Calculated properties

According to r2SCAN, harmonic, Zr5H8 in I4/m (element: H) has a 1D u_rms(H) at 298 K (r2SCAN) of 0.133 Å.